Compound & Space group & System & Theory & Substitution energy [eV] \\
\hline
In4AlSb5 & Cm & Si substituting for In (site 1 of 4), 1 in 12 & MACE-MPA-0 (machine-learned potential) & 1.02 \\